formula & space group & theory & formation energy per atom [eV atom⁻¹] \\
\hline
L10 CdPt & - & r2SCAN & -0.4 \\
chromium orthovanadate (CrVO4) & I4_1md, #109 & HSE06 & -2.3 \\
Li2NpN2 & P-3m1 & r2SCAN & -1.1 \\
NpTh2Si2 & P4/mbm, #127 & r2SCAN & -0.6 \\